Calculated properties

crystal  symmetry  case  functional  remark  result
monoclinic HfO2  P21/c  Sn on Hf's site next to interstitial H, net spin 1 μB at charge 0 and 0 μB at charge -1, in a metastable form at charge -1  HSE06  one charge is never the lowest (negative U)  transition level above valence band (0/-1) 4.04 eV; transition level below conduction band (0/-1) 1.68 eV
beta-Si3N4  P63/m  Al on Si's site next to C on Si's site, net spin 1 μB at charge 0 and 0 μB at charge -1, in a metastable form at charge -1  DD-r²SCAN  -  transition level above valence band (0/-1) 2.31 eV; transition level below conduction band (0/-1) 4.64 eV
gallium aluminum phosphide Ga₃AlP₄  P4̄3m  Bᵢ, ordered phase of the alloy  G0W0 from r²SCAN + r²SCAN relaxation energies  a lower state may be missing; a charge may not be stable; not converged with the cell's size; not checked against measurements  transition level above valence band (+3/+1) 0.24 eV; transition level above valence band (+1/0) 1.74 eV; transition level above valence band (0/-1) 1.71 eV
substitutional NO at the Se site in a freestanding InSe monolayer  -  -  rev-vdW-DF2  such values missed their lab check  transition level above valence band (0/-1) 0.78 eV; transition level below conduction band (0/-1) 0.69 eV; transition level relative to the vacuum level (0/-1) -5.38 eV
tetragonal SrTiO3  I4/mcm  vacancy of Ti, net spin 1 μB at charge -1 and 0 μB at charge -2, in a metastable form at charge -2  DD-r²SCAN  one charge is never the lowest (negative U); depends on the cell's size; may include a distortion of the host itself  transition level above valence band (-1/-2) 1.98 eV; transition level below conduction band (-1/-2) 1.77 eV
dysprosium oxide  Ia3̄  Auᵢ  HSE06  a lower state may be missing; spin-orbit coupling matters here, and is left out; the carriers may be the host's own; less sure for a partly filled d or f shell; a charge may not be stable; the host's gap may be too narrow; this method missed its lab check  transition level above valence band (+4/+3) 0.10 eV; transition level below conduction band (+4/+3) 5.36 eV
zinc-blende silicon carbide  -  Au_Si, μ_tot(q = +2) = 1 μB, μ_tot(q = +1) = 2 μB  DD-r²SCAN  -  transition level above valence band (+2/+1) 0.19 eV; transition level below conduction band (+2/+1) 2.41 eV
ZrSiO4  I41/amd  interstitial Cl  r²SCAN with HSE06 band edges  a lower state may be missing; the host's gap may be too narrow  transition level above valence band (+1/-1) 2.58 eV; transition level below conduction band (+1/-1) 3.87 eV